First-principles data

Q: What does HSE06 ΔSCF on r2SCAN+rVV10 geometries give for an N atom (bonded to H, C and Si, and to Si of the surface) of intact adsorbed SiH2(NHtBu)2 on dried a-SiO$_{2}$ slab with a free OH coverage of 1.4 nm⁻² and strained Si exposed at the surface (adsorbate coverage of 0.69 per nm²) (remark: its lab check passed, but had no case like this; one small patch, and a learned potential made the glass; the surface is metastable, as it has a lower form)?
A: The N 1s core-level binding energy (CLBE, from the surface's pre-adsorption vacuum level, aligned to one measured peak) is 406.06 eV.

Task: estimate the PBEsol ΔSCF on r2SCAN+rVV10 geometries result for an N atom (in C12H29N3Ta; bonded to 2 C and Ta, and to Hf of the surface) of the adsorbed product of the step O-H* + Ta(NtBu)(NEt2)3 → O-Ta(NtBu)(NEt2)2* + HNEt2 on surface-hydroxylated m-HfO$_{2}$($\bar{1}$11) (2.3 OH_t and 2.3 OH_br per nm²) (adsorbate coverage of 0.76 per nm²) (remark: its lab check passed, but had no case like this; the product may have lower forms).
Answer: N 1s core-level binding energy (CLBE, from the surface's pre-adsorption vacuum level, aligned to one measured peak) 403.08 eV

Q: What does PBEsol ΔSCF on r2SCAN+rVV10 geometries give for an N atom (bonded to 2 H and C, and to Si of the surface) of intact adsorbed aniline on bare (10$\bar{1}$0)-oriented β-Si$_{3}$N$_{4}$ surface (adsorbate coverage of 0.76 per nm²) (remark: its lab check passed, but had no case like this; at best metastable, as a reacted form is lower; a bond of the surface opens)?
A: The N 1s core-level binding energy (CLBE, from the surface's pre-adsorption vacuum level, aligned to one measured peak) is 408.51 eV and the ΔE$_{B}$(N 1s) relative to the substrate line is 4.85 eV.

Q: What does PBEsol ΔSCF on r2SCAN+rVV10 geometries give for a surface N atom (bonded to 4 Ta, and to Al of the adsorbate; 0.2 Å above the adsorbate-free surface's top heavy atom) beside intact adsorbed AlMe2Cl on bare, distorted (100) surface of cubic TaN (adsorbate coverage of 0.65 per nm²) (remark: its lab check passed, but had no case like this; the thin slab distorts; the surface is metastable, as it has a lower form; the slab is probably too thin, so it may be 0.4 eV off)?
A: The N 1s BE (vs. E$_{F}$, one-point calibration to experiment) is 397.99 eV and the ΔE$_{B}$(N 1s) relative to the substrate line is -0.65 eV.

Q: What does HSE06 ΔSCF on r2SCAN+rVV10 geometries give for a surface N atom (bonded to H and 3 Ga; level with the adsorbate-free surface's top heavy atom) beside reacted HCOOH (split into CHO2 (on Ga) and H (on N)) on clean (10$\bar{1}$0) surface of GaN (adsorbate coverage of 1.01 per nm²) (remark: its lab check passed, but had no case like this; other products may be lower)?
A: The N 1s core-level binding energy (CLBE, from the surface's pre-adsorption vacuum level, aligned to one measured peak) is 403.15 eV and the ΔE$_{B}$(N 1s) relative to the substrate line is 1.36 eV.

Q: What does HSE06 ΔSCF on r2SCAN+rVV10 geometries give for an N atom (bonded to N and O) of intact adsorbed N2O on clean m-ZrO$_{2}$($\bar{1}$11) (adsorbate coverage of 0.75 per nm²) (remark: its lab check passed, but had no case like this; less sure, as electrons probably drifted into a level that the hole pulls down)?
A: The N 1s core-level binding energy (CLBE, from the surface's pre-adsorption vacuum level, aligned to one measured peak) is 411.63 eV.

Task: estimate the r2SCAN ΔSCF on r2SCAN+rVV10 geometries result for an N atom (in C10H24N3W; bonded to C and W, and to Ti of the surface) of the adsorbed product of the step W(NtBu)2(NMe2)2 → W(NtBu)2(NMe2)* + NMe2* on clean (100) surface of TiN (adsorbate coverage of 0.86 per nm²) (remark: its lab check passed, but had no case like this; the product may have lower forms).
Answer: N 1s BE (vs. E$_{F}$, one-point calibration to experiment) 397.47 eV, ΔE$_{B}$(N 1s) relative to the substrate line 0.25 eV, initial-state contribution to the N 1s core-level shift relative to the substrate peak 0.12 eV and final-state contribution to the N 1s core-level shift relative to the substrate peak 0.13 eV

Task: estimate the RPBE ΔSCF on r2SCAN+rVV10 geometries result for an N atom (bonded to 2 C and Al, and to Ru of the surface; one of 2 alike) of intact adsorbed Al(NMe2)3 on (0001) surface of ruthenium with every fcc hollow occupied by one hydrogen atom (adsorbate coverage of 0.99 per nm²) (remark: its lab check passed, but had no case like this; a bond of the surface opens).
Answer: N 1s BE (vs. E$_{F}$, one-point calibration to experiment) 397.77 eV

Q: What does PBEsol ΔSCF on r2SCAN+rVV10 geometries give for a surface N atom (bonded to 3 Al, and to C of the adsorbate; 0.1 Å above the adsorbate-free surface's top heavy atom) beside intact adsorbed Mo(CO)6 on clean (10$\bar{1}$0) surface of AlN (adsorbate coverage of 1.08 per nm²) (remark: its lab check passed, but had no case like this; a bond of the surface opens)?
A: The N 1s core-level binding energy (CLBE, from the surface's pre-adsorption vacuum level, aligned to one measured peak) is 402.71 eV and the ΔE$_{B}$(N 1s) relative to the substrate line is 1.35 eV.

Q: What does r2SCAN ΔSCF on r2SCAN+rVV10 geometries give for an N atom (in C8H21N2Si; bonded to H, C and Si) of reacted SiH2(NHtBu)2 (split into C8H21N2Si (on Si) and H (on Si)) on bare Si(100) p(2×2) surface with tilted dimers (adsorbate coverage of 0.42 per nm²) (remark: its lab check passed, but had no case like this; other products may be lower)?
A: The N 1s core-level binding energy (CLBE, from the surface's pre-adsorption vacuum level, aligned to one measured peak) is 403.85 eV.

Q: What does RPBE ΔSCF on r2SCAN+rVV10 geometries give for an N atom (bonded to O, and to 4 Cu of the surface) of intact adsorbed NO on bare Cu(100) (coverage 0.99 per nm²)?
A: The N 1s BE (vs. E$_{F}$, one-point calibration to experiment) is 399.22 eV.